DFT results

Q: What does PBE give for the (0 1 0) facet of hessite (Ag$_2$Te) (film thickness 6.8 Å)?
A: The calculated E$_g$ is 0.80 eV.
In the lab, bulk Ag2Te (P21/c) shows a band gap of 0.06 eV.

Task: estimate the PET-OMat-S (machine-learned potential) result for a FeCoPtNi(1 1 0) slab (No. 25) (film thickness 8.4 Å).
Answer: surface energy 1.80 J m⁻²

Task: estimate the r2SCAN+rVV10 result for the (0 0 1) facet of C2/c clinoferrosilite (FeSiO$_3$) (film thickness 9.9 Å).
Answer: magnetic moment per atom 0.80 Bohr magnetons per atom

Q: What does PET-OMat-S+D3(BJ) (machine-learned potential) give for a neutral phosphorus-site vacancy in chalcopyrite-type ZnGeP$_2$ (32-site supercell, all Δμ = 0 relative to the elemental phases)?
A: The defect formation enthalpy ΔH$_f$ is 1.98 eV.